According to r2SCAN, a Zn atom (bonded to 5 O; 3.87 Å from the defect) at an O vacancy holding one H (charge +1; as H on metal; the missing O was bonded to 2 In and 1 Ga; nearest metals Ga at 1.9 Å, In at 2.1 Å, In at 2.5 Å, Ga at 3.5 Å and In at 3.5 Å) in melt-quenched amorphous InGaZnO4 (quench rate 270 K/ps) (remark: not checked against measurements; a learned potential made the glass; without the cell's charged background, about 0.2 eV higher per unit of positive charge; with the core hole its sign may differ) has an initial-state Zn 1s binding-energy shift (relative to its element's mean in the defect-free film) of 0.29 eV and an initial-state Zn 1s binding-energy shift (relative to the same atom without the defect) of 0.03 eV.